We ran CCSD(T)//ωB97X-D3(BJ) on the gas-phase dissociation Si(SiH3)3 → Si(SiH3)2 + SiH3 (remark: not checked against measurements) and found that its bond dissociation energy at 0 K is 2.64 eV.
We ran r²SCAN-D4/SMD//B3LYP-D4 on cleavage of the Si–O bond in Si(CH3)3-OSiH3, a molecular model of low-k organosilicate glass, by aqueous H3PO4 (3 further explicit waters, etchant at 1 mol/L, direct path with no adduct) (remark: this method missed its lab check) and found that its Gibbs energy of the reactant complex relative to the separated reactants (25 °C) is 22.8 kJ/mol, its Gibbs energy of the transition state relative to the separated reactants (Si-O forms, Si-O breaks and 3 H transfers, 25 °C) is 103.8 kJ/mol and its Gibbs energy of the product complex relative to the separated reactants (25 °C) is 7.3 kJ/mol.
We ran harmonic transition-state theory on RPBE//rev-vdW-DF2 on scission of surface-bound Ni(PF3)4 into surface-bound Ni(PF3)3 and PF3 on the Ni/Si termination of NiSi(111) (remark: the reactant is unbound in this method, so this means little) and found that its log10 of the forward rate constant in s⁻¹ (200 °C) is -5.0, its log10 of the forward rate constant in s⁻¹ (300 °C) is -2.1 and its log10 of the forward rate constant in s⁻¹ (400 °C) is -0.1.
When a freestanding (110)-oriented monoclinic ZrO2 (P21/c) thin film with a thickness of 8 cation layers (with 3 NH3 taken up on each face per 39 Å² cell) is calculated with r²SCAN+rVV10 (remark: not checked against measurements), the mean cation Bader charge in cation layer 1 (counted from the surface, mean of both faces) is 2.63 e, the mean cation Bader charge in cation layer 2 (counted from the surface, mean of both faces) is 2.66 e, the mean cation Bader charge in cation layer 3 (counted from the surface, mean of both faces) is 2.67 e and the mean cation Bader charge in cation layer 4 (counted from the surface, mean of both faces) is 2.67 e.
When the gas-phase reaction BBr3(NCMe) → BBr3 + MeCN (NCMe: acetonitrile) is calculated with a collision-limit estimate on ωB97M-V//PBE0-D3(BJ) (remark: not checked against measurements; at the collision or kT/h limit), the log10 of an upper bound on the high-pressure rate constant in s⁻¹ (200 °C) is 13.0 and the log10 of an upper bound on the high-pressure rate constant in s⁻¹ (300 °C) is 13.1.
We ran transition-state theory on r²SCAN+rVV10 with RPBE's prefactor on a single Co adatom on Co(0001) with Ni in a quarter of its top layer (remark: not checked against measurements; the added element's arrangement is assumed) and found that its rate per path of hopping in the easiest direction (25 °C) is 6.6e+09 s⁻¹, its rate per path of hopping in the easiest direction (100 °C) is 2.2e+10 s⁻¹ and its rate per path of hopping in the easiest direction (250 °C) is 8.4e+10 s⁻¹.
When a Ga atom (bonded to 4 O; 3.08 Å from the defect) at interstitial H (charge +1; as a hydroxyl; nearest metals Ga at 2.4 Å, Zn at 2.4 Å, Zn at 2.5 Å, Zn at 2.8 Å and Ga at 2.9 Å) in glassy InGaZnO4 is calculated with r²SCAN (remark: such values missed their lab check; a learned potential made the glass), the quadrupole coupling C_Q of ⁷¹Ga is 17.1 MHz and the field-gradient asymmetry η is 0.19.
We ran PBE0-D3(BJ)/SMD//B3LYP-D4 on hydrolysis of the Sc–O bond in the Sc2O3 cluster model ScF2(H2O)-OSc(OH)2(H2O) by H2O in aqueous solution (3 further explicit waters, in pure water, hydrolysis) (remark: this method missed its lab check; the metal has fewer neighbors than in many solids, so may react far more easily than its film; the metal may hold too few waters; ωB97M-V's barriers on metals are below measured ones; forms with a further bridge, which can be much lower, were left out) and found that its Gibbs energy barrier at 25 °C (largest rise from the reactants or any minimum reached first) is 46.3 kJ/mol and its log10 of the Eyring rate per bond in s⁻¹ (25 °C, in pure water) is 4.7.
We ran optB88-vdW//rev-vdW-DF2 on the decomposition of surface-bound CH3C(C)OH to surface-bound CH2C(C)OH and hydrogen adatom on Rh(211) (remark: not checked against measurements) and found that its reaction energy (each species adsorbed separately) is -0.32 eV.
We ran scalar-relativistic r²SCAN on the zinc–iridium neutral-atom pair in isolation (lowest electronic state found, the interaction energy over the bare nuclei's repulsion) (remark: not checked against measurements) and found that its screening function (0.35 Å apart) is 0.0847, its screening function (0.4 Å apart) is 0.0656, its screening function (0.45 Å apart) is 0.0519, its screening function (0.5 Å apart) is 0.0415, its screening function (0.6 Å apart) is 0.0262 and its screening function (0.7 Å apart) is 0.0166.
We ran r²SCAN+rVV10//rev-vdW-DF2 on Al(CH3)2Cl adsorbed on Al-terminated θ-CuAl2(001) precovered with 10.9 N per nm² (1.46 nm² cell) (remark: the same calculation in rev-vdW-DF2 missed its lab check on clean surfaces; the surface itself rearranges; may include a further rebuilding of the surface; it binds differently on the clean surface) and found that its change in adsorption energy from the clean surface (positive if weaker) is -1.03 eV.
When polar orthorhombic (Pca21) Hf0.5Zr0.5O2 ((011) film at -2% biaxial strain, one quasi-random Hf16Zr16O64 cell, single domain, axis 1 the long one and 3 along the polarization as counted from fluorite) is calculated with PBEsol (remark: not checked against measurements), the piezoelectric constant d33,f of a clamped film (along its normal) is -0.82 pm/V.
We ran HSE06 on interstitial Al in fluorite CaF2 (remark: this charge state isn't settled) and found that its distance from the Al atom to its nearest neighbour, F (charge +3) is 1.79 Å, its distance from the Al atom to its nearest neighbour, F (charge +1) is 1.94 Å, its distance from the Al atom to its nearest neighbour, F (charge -1) is 1.99 Å and its distance from the Al atom to its nearest neighbour, Ca (charge -4) is 2.55 Å.
When the gas-phase reaction Bi(NHtBu)3 → Bi(NH2)(NHtBu)2 + Me2C=CH2 is calculated with r²SCAN-D4//PBE0-D3(BJ) (remark: not checked against measurements), the activation enthalpy at 298 K (one step) is 241.5 kJ/mol.
When an adsorbed antimony cluster of 6 atoms on the clean Ti-terminated TiN(111) surface (unreacted with the surface) is calculated with PBEsol (remark: the same calculation in r2SCAN+rVV10 missed its lab check; a larger cell may hold a lower, longer shape; the slab's magnetism may be an artefact), the energy of the heaped or upright form less the flat-lying form is 4.45 eV.
We ran PBE0-D3(BJ)//ωB97X-D3(BJ) on the gas-phase dissociative ionization e⁻ + InMe2(OSiH3) → InMe2⁺ + SiH3O + 2 e⁻ (remark: not checked against measurements) and found that its thermochemical threshold energy at 0 K is 9.92 eV.
We ran r²SCAN + spin-orbit coupling on Hf2In5 [P4/mbm] (r2SCAN structure) and found that its ballistic conductance per area (across the (001) plane) is 0.546 ×10¹⁵ S/m², its ballistic conductance per area (across the (100) plane) is 0.206 ×10¹⁵ S/m², its ballistic conductance per area (across the (110) plane) is 0.196 ×10¹⁵ S/m², its ballistic conductance per area (across the (101) plane) is 0.528 ×10¹⁵ S/m² and its ballistic conductance per area (across the (111) plane) is 0.511 ×10¹⁵ S/m².
When wurtzite Al0.75Sc0.25N with Mg on 2.08% of the cation sites and Zr on 2.08% of the cation sites (stress-free, one quasi-random Al34Sc12ZrMgN48 cell) is calculated with LDA, the static permittivity perpendicular to c (at fixed strain) is 9.60 and the static permittivity along c (at fixed strain) is 12.98.
We ran rev-vdW-DF2 on an ordered monolayer of the thiol C4H10S (R-SH → RS* + ½ H2, R = butyl) on Ni(111) (clean surface) (5.5 molecules per nm², 2 per cell) (remark: not checked against measurements; uncertain by about 0.2 μB) and found that its change in the ferromagnetic slab's spin moment on coating is -0.3 μB per molecule.
We ran transition-state theory on HSE06-D3(BJ)//r²SCAN+rVV10 on the reaction O-[C3H7Cl2Si]* + MoCl5 → O-MoCl4* + [C3H7Cl2Si]Cl at a full inhibitor layer of trichloro(propyl)silane (bound by Si(nPr)Cl3 + H* → SiC3H7Cl2* + HCl; 2.7 per nm²) on amorphous Al2O3 with 7.2 OH per nm² (1.11 nm² cell, gas at 10 Pa) (remark: not checked against measurements; one patch of a glass that a learned potential made; the slab has a lower form; with estimated vibrations) and found that its log10 of the net rate per site in s⁻¹, ignoring competing reactions (250 °C) is -8.6, its log10 of the net rate per site in s⁻¹, ignoring competing reactions (400 °C) is -7.2 and its log10 of the net rate per site in s⁻¹, ignoring competing reactions (550 °C) is -6.2.
When gaseous MnO3Cl⁻ (doublet, anion of: chlorotrioxomanganese) is calculated with ωB97X-D3(BJ), the zero-point energy is 0.297 eV, the lowest harmonic wavenumber is 188 cm-1 and the highest harmonic wavenumber is 1010 cm-1.
When the surface reaction SiClI2(a) → SiClI(a) + I(a) on the Si termination of hexagonal MoSi2(10-11) is calculated with harmonic transition-state theory on RPBE//rev-vdW-DF2 (remark: the surface itself rearranges), the log10 of the forward rate constant in s⁻¹ (200 °C) is 12.0, the log10 of the forward rate constant in s⁻¹ (300 °C) is 12.2, the log10 of the forward rate constant in s⁻¹ (400 °C) is 12.2 and the log10 of the backward rate constant in s⁻¹ (300 °C, per site at unit coverages) is 5.1.
When Sc2BC2 [#139] (r2SCAN structure) is calculated with LAK + Boltzmann transport with a constant mean free path (remark: the same calculation in r2SCAN missed its lab check), the apparent carrier density from the size of the mean Hall coefficient at 295 K is 25.9 ×10²² cm⁻³ and the Hall mobility at 295 K per nm of mean free path is 0.152 cm²/(V s).
When a free-standing (100) film of 12 cation layers cut from rock salt (Fm-3m) AlN (bare) is calculated with r²SCAN+rVV10 (remark: not checked against measurements), the surface energy (mean of both faces) is 1.8 J/m², the energy relative to the bulk wurtzite (P63mc) phase is 442.2 meV per cation, the energy of the crystal that it was cut from relative to the bulk wurtzite (P63mc) phase is 289.1 meV per cation and the magnitude of the difference between its faces' vacuum levels is 0.00 eV.
When the gas-phase dissociation ZnMe2 → ZnMe + CH3 is calculated with r²SCAN-D4//ωB97X-D3(BJ) (remark: not checked against measurements), the bond dissociation energy at 0 K is 2.94 eV.
When Ru on Ti's site in tetragonal BaTiO3 [P4mm] is calculated with HSE06 (remark: the perfect host is probably unstable at 0 K; less sure for a partly filled d or f shell; the host's gap is unsure), the transition level above valence band (-1/-2) is 2.38 eV and the transition level below conduction band (-1/-2) is 0.99 eV.
When the reaction O-H* + MoO2Cl2 → O-MoOCl2(OH)* at a full inhibitor layer of butylphosphonic acid (bound by BuPO3H2 + OH* → PC4H10O3* + H2O; 4.7 per nm²), less one molecule per cell, on amorphous Ta2O5 with 4.7×10¹⁴ OH/cm² (1.27 nm² cell) is calculated with ωB97M-V//r²SCAN+rVV10 (remark: not checked against measurements; a surface atom is drawn up, over an unknown barrier; an unconfirmed saddle; one patch of a glass that a learned potential made; the reference layer relaxed to a lower form; the slab has a lower form), the transition-state energy (relative to the separated reactants) is 1.27 eV, the activation barrier (from the adsorbed state) is 2.57 eV and the shift of the transition-state energy by the inhibitor (inhibited less uninhibited surface, each at its best site) is 2.63 eV.
When gaseous SnMe3(OiPr) (name: isopropoxotrimethyltin) is calculated with binary-encounter-Bethe (BEB) theory on Hartree-Fock orbitals with an ωB97M-V threshold (remark: not checked against measurements), the peak total electron-impact ionization cross section is 22.0 Å² and the electron energy at the peak of the ionization cross section is 74 eV.
We ran PBE0-D3(BJ)/SMD//B3LYP-D4 with no outer waters on the aqueous conversion of [Ca(C2O4)(H2O)6] (dodecahedral, singlet, ligand bound by 2 carboxyl O) to [Ca(C2O4)(H2O)4] (octahedral, singlet, ligand bound by 2 carboxyl O) (balanced by liquid water; ligand, in any protonation state: oxalate) (remark: not checked against measurements) and found that its standard Gibbs energy change at 25 °C is -7.2 kJ/mol.
When a shorted capacitor of tetragonal (P4mm) BaTiO3 (001) between Au(001) electrodes (16 cation planes thick, ending in TiO2 below and BaO above, fcc Au strained to fit the film, abrupt single-domain model, polarized toward the top interface, reached by spontaneous reversal from the opposite polarity) is calculated with r²SCAN+rVV10 (remark: not checked against measurements; sensitive to the k-mesh; a band edge is near the Fermi level in r2SCAN+rVV10, so carriers may spill into the film), the electric displacement field in the film's middle is 35.5 μC/cm².
We ran CCSD(T)//ωB97X-D3(BJ) on gaseous AsFCl2 (name: dichlorofluoroarsine) and found that its vertical ionization energy is 11.25 eV.
We ran r²SCAN on a Ga atom (bonded to 6 O; 3.71 Å from the defect) at an O vacancy (charge +2; the missing O was bonded to 2 In and 2 Ga; nearest metals Ga at 2.0 Å, In at 2.4 Å, In at 3.0 Å, Ga at 3.1 Å and In at 3.3 Å) in amorphous In-Ga oxide (In:Ga = 1:5) (remark: not checked against measurements; a learned potential made the glass; includes a lasting rearrangement of the glass; without the cell's charged background, about 0.2 eV higher per unit of positive charge; with the core hole its sign may differ) and found that its initial-state Ga 1s binding-energy shift (relative to its element's mean in the defect-free film) is 0.05 eV and its initial-state Ga 1s binding-energy shift (relative to the same atom without the defect) is 0.12 eV.